DFT results

Cu on Ge's site in rutile GeO2 (P42/mnm) (net spin 4 μB at charge +1 and 3 μB at charge 0) was studied in HSE06 + one-dimensional multiphonon theory (remark: from an extrapolated curve; such values missed their lab check badly, and real capture can be far faster), where its direct nonradiative multiphonon hole capture cross section at T = 300 K, initial charge state 0 equals 3.8e-18 cm², its direct nonradiative multiphonon hole capture cross section at T = 150 K, initial charge state 0 equals 5.8e-20 cm², its direct nonradiative multiphonon hole capture cross section at T = 450 K, initial charge state 0 equals 2.7e-17 cm², its hole capture coefficient C_p at 300 K by direct multiphonon capture, initial charge state 0 equals 3.9e-11 cm³/s and its activation energy of the hole capture cross section near 300 K for charge state 0 equals 0.14 eV.

Gold incorporated on the indium sublattice in bixbyite In2O3 (Ia-3) (on the In site with 6 O neighbours at a mean 2.19 Å, net spin 1 μB at charge +1 and 0 μB at charge 0, in a metastable form at charge +1) was studied in DD-r2SCAN + one-dimensional multiphonon theory with HSE06 coupling (remark: one charge is never the lowest (negative U); the host also self-traps holes; depends on where the coupling is taken; such values missed their lab check badly, and real capture can be far faster), where its direct nonradiative multiphonon hole capture cross section at T = 300 K, initial charge state 0 equals 3.1e-17 cm².

Within HISS + one-dimensional multiphonon theory with HSE06 coupling, Pt on Si's site next to interstitial Li in diamond cubic Si (Fd-3m) (net spin 1 μB at charge 0 and 2 μB at charge -1) (remark: the spin is unsure; such values missed their lab check badly, and real capture can be far faster) is found to have a direct MPE electron capture cross section at 300 K (initial charge 0) of 4.2e-17 cm².

Carbon incorporated on the oxygen sublattice in HfZrO4 (Pc) (on the O site with 2 Hf + 2 Zr neighbours at a mean 2.19 Å, net spin 1 μB at charge +5 and 0 μB at charge +4) was studied in HSE06 + one-dimensional multiphonon theory (remark: it has rearranged away from the named sites; one charge is never the lowest (negative U); an unsure charge correction; a lower structure may be missing; the host also self-traps holes; the repulsion is overstated; such values missed their lab check badly, and real capture can be far faster), where its direct nonradiative multiphonon hole capture cross section at T = 300 K, initial charge state +4 equals 7.1e-21 cm², its direct nonradiative multiphonon hole capture cross section at T = 150 K, initial charge state +4 equals 1.1e-22 cm², its direct nonradiative multiphonon hole capture cross section at T = 450 K, initial charge state +4 equals 4.8e-20 cm², its hole capture coefficient C_p at 300 K by direct multiphonon capture, initial charge state +4 equals 5.3e-14 cm³/s and its activation energy of the hole capture cross section near 300 K for charge state +4 equals 0.13 eV.

Within HISS + one-dimensional multiphonon theory with HSE06 coupling, scandium incorporated on the titanium sublattice in anatase TiO2 (I41/amd) (net spin 1 μB at charge 0 and 0 μB at charge -1) (remark: the same atoms are lower as another defect; the carrier changes its orbital on the way; other routes probably dominate; such values missed their lab check badly, and real capture can be far faster) is found to have a direct MPE electron capture cross section at 300 K (initial charge 0) of 3.6e-23 cm².

Within HSE06 + one-dimensional multiphonon theory, S on O's site next to a vacancy of O in wurtzite ZnO (P63mc) (net spin 1 μB at charge +1 and 0 μB at charge 0) (remark: one charge is never the lowest (negative U); from an extrapolated curve; near or past the s-wave limit, so it only shows fast capture; such values missed their lab check badly, and real capture can be far faster) is found to have a direct MPE electron capture cross section at 300 K (initial charge +1) of 2.8e-12 cm², a direct MPE electron capture cross section at 150 K (initial charge +1) of 6.3e-12 cm², a direct MPE electron capture cross section at 450 K (initial charge +1) of 1.6e-12 cm², a nonradiative electron capture coefficient at 300 K, direct multiphonon emission, for a center initially in charge state +1 of 6.6e-05 cm³/s and a thermal activation energy of σ_n near 300 K, electron capture at q = +1 of -0.03 eV.

Within DD-r2SCAN + one-dimensional multiphonon theory with HSE06 coupling, osmium incorporated on the tin sublattice in rutile SnO2 (net spin 1 μB at charge +3 and 0 μB at charge +2) (remark: a lower electronic state was found; the repulsion is overstated; such values missed their lab check badly, and real capture can be far faster) is found to have a direct nonradiative multiphonon hole capture cross section at T = 300 K, initial charge state +2 of 3.4e-23 cm².

Within HISS + one-dimensional multiphonon theory with HSE06 coupling, N on As's site next to a vacancy of As in zinc-blende GaAs (F-43m) (net spin 0 μB at charge +3 and 1 μB at charge +2) (remark: one charge is never the lowest (negative U); depends on where the coupling is taken; such values missed their lab check badly, and real capture can be far faster) is found to have a direct nonradiative multiphonon hole capture cross section at T = 300 K, initial charge state +2 of 1.4e-17 cm².

An oxygen-on-nitrogen antisite defect in Si2N2O (Cmc21) (net spin 1 μB at charge 0 and 0 μB at charge -1, in a metastable form at charge -1) was studied in HSE06 + one-dimensional multiphonon theory (remark: one charge is never the lowest (negative U); such values missed their lab check badly, and real capture can be far faster), where its direct MPE electron capture cross section at 300 K (initial charge 0) equals 9.6e-15 cm², its direct MPE electron capture cross section at 150 K (initial charge 0) equals 1.1e-14 cm², its direct MPE electron capture cross section at 450 K (initial charge 0) equals 1e-14 cm², its nonradiative electron capture coefficient at 300 K, direct multiphonon emission, for a center initially in charge state 0 equals 1.7e-07 cm³/s and its thermal activation energy of σ_n near 300 K, electron capture at q = 0 equals 0.00 eV.

Within HISS + one-dimensional multiphonon theory with HSE06 coupling, hafnium incorporated on the aluminum sublattice complexed with the hydrogen interstitial in α-Al2O3 (R-3c) (net spin 0 μB at charge +2 and 1 μB at charge +1, in a metastable form at charge +1) (remark: one charge is never the lowest (negative U); the pair isn't bound at some charges; such values missed their lab check badly, and real capture can be far faster) is found to have a direct MPE electron capture cross section at 300 K (initial charge +2) of 2.7e-15 cm².

Lanthanum incorporated on the hafnium sublattice in o-HfO2 (Pca21) (net spin 3 μB at charge +2 and 2 μB at charge +1) was studied in HISS + one-dimensional multiphonon theory with HSE06 coupling (remark: the same atoms are lower as another defect; the spin is unsure; the carrier changes its orbital on the way; from an extrapolated curve; such values missed their lab check badly, and real capture can be far faster), where its direct nonradiative multiphonon hole capture cross section at T = 300 K, initial charge state +1 equals 5.4e-17 cm².

Within HISS + one-dimensional multiphonon theory with HSE06 coupling, platinum incorporated on the titanium sublattice in tetragonal SrTiO3 (net spin 1 μB at charge +1 and 0 μB at charge 0) (remark: depends on the cell's size; may include a distortion of the host itself; such values missed their lab check badly, and real capture can be far faster) is found to have a direct nonradiative multiphonon hole capture cross section at T = 300 K, initial charge state 0 of 8e-16 cm².

An oxygen vacancy defect complexed with the hydrogen interstitial in β-Ga2O3 (on the O site with 3 Ga neighbours at a mean 1.91 Å, net spin 1 μB at charge +2 and 0 μB at charge +1, in a metastable form at charge +1) was studied in HSE06 + one-dimensional multiphonon theory (remark: one charge is never the lowest (negative U); the pair isn't bound at some charges; such values missed their lab check badly, and real capture can be far faster), where its direct MPE electron capture cross section at 300 K (initial charge +2) equals 4.5e-14 cm², its direct MPE electron capture cross section at 150 K (initial charge +2) equals 3.1e-14 cm², its nonradiative electron capture coefficient at 300 K, direct multiphonon emission, for a center initially in charge state +2 equals 1e-06 cm³/s and its thermal activation energy of σ_n near 300 K, electron capture at q = +2 equals 0.03 eV.

Within r2SCAN + one-dimensional multiphonon theory with HSE06 coupling, phosphorus incorporated on the silicon sublattice complexed with an oxygen self-interstitial in alpha-quartz SiO2 (net spin 0 μB at charge +1 and 1 μB at charge 0, in a metastable form at charge 0) (remark: one vibration describes it poorly; such values missed their lab check badly, and real capture can be far faster) is found to have a direct nonradiative multiphonon hole capture cross section at T = 300 K, initial charge state 0 of 1.2e-18 cm².

Within HISS + one-dimensional multiphonon theory with HSE06 coupling, a vacancy of O in ZrSiO4 (I41/amd) (net spin 1 μB at charge -1 and 0 μB at charge -2, in a metastable form at charge -1) (remark: the spin is unsure; a lower electronic state was found; the repulsion is overstated; such values missed their lab check badly, and real capture can be far faster) is found to have a direct MPE electron capture cross section at 300 K (initial charge -1) of 2.9e-19 cm².

Ge on Ga's site next to a vacancy of Ga in wurtzite GaN (P63mc) (net spin 1 μB at charge -1 and 0 μB at charge -2) was studied in HISS + one-dimensional multiphonon theory with HSE06 coupling (remark: such values missed their lab check badly, and real capture can be far faster), where its direct MPE electron capture cross section at 300 K (initial charge -1) equals 4.1e-21 cm².